DFT results

[r2SCAN+U] CaNiCrO(PO4)2 [Pnma]: D_calc = 3.57 g/cc, energy above the convex hull of competing phases = 6 meV/atom